Calculated properties

1. Co2FeB3 (Pnma): DFT (r2SCAN) formation energy from the elements -0.2 eV/atom
2. Cd30SnSe21S11 (Cm): r2SCAN+rVV10 formation energy from the elements -0.7 eV/atom